Simulation summary

[r2SCAN meta-GGA] ordered Hf0.5Ti0.5O2 [Pc], (001) biaxial strain, ε = -1.6%: computed smallest direct gap = 3.455 eV
[DFT-LDA] antifluorite potassium telluride, 4 GPa: computed smallest direct gap = 2.762 eV
[DFT (PBE)] CoPtGeSi [Pm]: volume = 14.3 Å³/atom
[DFT (PBE)] WSSe, ultrathin sheet (remark: doubtful): electron affinity = 3.21 eV
[r2SCAN+D3(BJ)] ordered ScI1.5Br1.5 [R3]: mean electronic relative permittivity = 4.507, long-wavelength refractive index (mean over directions) = 2.123, birefringence (extraordinary less ordinary index) = -0.221
[DFT (PBE)] SnZrHfPb3O9 [P3m1] (remark: doubtful: it includes the strain energy of another functional's geometry): formation energy = -2.12 eV/atom
[PW91] TiSnS4, sheet: work function = 6.46 eV
[DFT (PBE)] MoHfO5 [Pmn21] (remark: doubtful): hole mass (harmonic mean over directions) = 4.746 m_e